Simulation summary

We ran LDA on the (010) surface plane of Ca₂FP in No. 59 (8.5 Å film) and found that its ionization potential is 1.84 eV.
When neutral H at an interstitial site in BaCaInZn in No. 216 (32-atom cell) is calculated with r2SCAN, the greatest distance moved by any host atom is 0.128 Å.